crystal	space group	theory	states at the Fermi level [per eV per atom]
Ag10 Al2 La1	Fmmm	r2SCAN	0.41
Ga1 Se1 Y2	Cmcm	r2SCAN	0.39
Ca1 In1 Mg1 Pt1	Amm2	r2SCAN	0.36
Hf2Pd3	Cmcm	r2SCAN	0.45
Fe1 Ga1 Ir1 Ru1	F-43m	r2SCAN	0.36
Hf2Rh3Zn	P-3m1	r2SCAN	0.66
Ba3 Si4 Zn2	C2/m	r2SCAN	0.24
Pd4 Ru1 Y5	P4/mmm	r2SCAN	0.47
Au8 Cu4 La1	I4/mmm	r2SCAN	0.29
Co2 Hf8 Mn1	C2/m	r2SCAN	0.72
Al1 Sb1 Sn2 V12	Pmmm	r2SCAN	1.11
K1 Li1 Se3 U1	P21/m	r²SCAN+rVV10	0.43
S8 Y1 Zr4	R-3m	r2SCAN	0.32
Ge2 In3 Rh1 Sc3	P-62m	r2SCAN	0.31
C1 Ce4 O3	R-3m	r2SCAN	0.65
Al12 W1	Im-3	r2SCAN	0.27
La8Si3Sb3	C2	r²SCAN+rVV10	0.99
Ce3 Pb4 Sn3	Cmmm	r2SCAN	0.61
Cd1 Ga1 Pr1	P-62m	r2SCAN	0.13
Cu4 Sc3 Zr1	P4/mmm	r2SCAN	0.63
Ca3RhSn3	C2/m	r2SCAN	0.45
Au1 In1 Pd4	C2/m	r2SCAN	0.39
Hf2ZrSi2	P4/mbm	r2SCAN	0.68
NpRh2Ge2	I4/mmm	r2SCAN	0.45
As1 Bi1 Hf1 Ti1	P-6m2	r2SCAN	0.33
Ga4 Ir1 Ru2	I4/mmm	r2SCAN	0.20
Bi3 In7 Sn2	P2/m	r²SCAN+rVV10	0.44
P6 Sc5 Zr1	C2/m	r2SCAN	0.17
Ag1 C1 La4	C2/c	r2SCAN	0.78
Ge1 Pd4 Sn3 Sr2	P-4m2	r2SCAN	0.49
B1 In1 Ni2 Rh1	P4/mmm	r2SCAN	0.62
Cu3 Ga1 Y2	Imm2	r2SCAN	0.73